First-principles data

Formula & Space group & Functional & Enthalpy of formation [eV/atom] \\
\hline
ordered Hf0.5Ti0.5N & P-6m2 & PBEsol & -1.79 \\